Task: estimate the a mean-field microkinetic model on optB88-vdW//rev-vdW-DF2 (worse than guessing on published processes) result for thermal ALD cycle RhH(PF$_{3}$)$_{4}$/purge/1,3-cyclohexadiene/purge for Rh growth on Rh(111) (doses: 10 Pa for 2 s then 100 Pa for 10 s, with 5 s purges, chd: 1,3-cyclohexadiene) (remark: this model missed its lab check; no growth of Rh, with solid C favoured; that may be false, as this functional puts deposition too far uphill; the precursor alone deposits more if its residues can form a compound; not yet steady).
Answer: net Rh growth per cycle (300 °C) 0.019 atoms/nm²

Task: estimate the a mean-field microkinetic model on r²SCAN+rVV10//rev-vdW-DF2 (worse than guessing on published processes) result for thermal ALD of RhSi on Si-terminated MnP-type RhSi(011) (axes b < a < c) from Rh(Me-amd)(CO)2, then SiH4, then H2 (doses: 10 Pa for 2 s then 100 Pa for 10 s then 100 Pa for 10 s, with 5 s purges, Me-amd: N,N'-dimethylacetamidinate) (remark: this model missed its lab check; growth from the precursor alone may be false; the precursor already loosens a ligand as it lands; the model has no sink for the precursor's carbon, so any that stays limits growth; no growth of RhSi, with solid Si3N4 favoured; that may be false, as this functional puts deposition too far uphill).
Answer: net Rh growth per cycle (100 °C) 0.00 atoms/nm² and net Si growth per cycle (100 °C) 0.00 atoms/nm²